r2SCAN+rVV10 predicts that wurtzite-structure AlN containing 37.5 at.% magnesium and 12.5 at.% molybdenum relative to total cations (no applied stress, one SQS realization with cell contents Al$_{24}$Mg$_{18}$Mo$_6$N$_{48}$) (remark: an electronic state is unsure) has an average first-shell bond length of Al of 1.888 Å.